At the LAK on r²SCAN geometries level, an O atom (bonded to 1 In and 2 Ga; 3.90 Å from the defect) at an O vacancy holding one H (charge -1; as H on metal; the missing O was bonded to 2 In and 1 Ga; nearest metals Ga at 1.5 Å, In at 2.0 Å, In at 2.4 Å, Ga at 3.0 Å and Ga at 3.4 Å) in In-Ga-O in the amorphous phase (In:Ga at. ratio 1:2) (remark: such values missed their lab check; a learned potential made the glass; metals trap two of the electrons, and in HSE06 such forms are almost never as stable as charge +1) shows a ¹⁷O NMR quadrupolar coupling parameter C_Q of 4.75 MHz.